Computed values

BaHfO4Sr [No. 107] | r²SCAN | elastic constant (C11) 258 GPa | elastic constant (C12) 53.1 GPa | elastic constant (C13) 71.2 GPa | elastic constant (C33) 218 GPa | elastic constant (C44) 39.3 GPa | elastic constant (C66) 65.7 GPa
Ag2CuO6Se2 [No. 12] | r²SCAN+rVV10 | elastic constant (C46) -3.5 GPa
CoNiTi4 [No. 216] | r²SCAN | elastic constant (C11) 228 GPa | elastic constant (C12) 117 GPa
F6InPd [No. 2] | r²SCAN | elastic constant (C24) -17.0 GPa | elastic constant (C25) 2.0 GPa | elastic constant (C26) 0.0 GPa | elastic constant (C34) -4.8 GPa | elastic constant (C35) 3.0 GPa | elastic constant (C36) -2.0 GPa
C6H15NO8 [No. 4] | r²SCAN+rVV10 | elastic constant (C46) 1.8 GPa
As2Ga2Sr [No. 10] | r²SCAN | elastic constant (C46) 5.4 GPa
C3MoV2W [No. 8] | r²SCAN | elastic constant (C46) 2.1 GPa
LaMnN2 [No. 1] | r²SCAN | elastic constant (C24) 5.1 GPa | elastic constant (C25) 0.5 GPa | elastic constant (C26) -9.8 GPa | elastic constant (C34) 1.4 GPa | elastic constant (C35) 0.6 GPa | elastic constant (C36) 0.3 GPa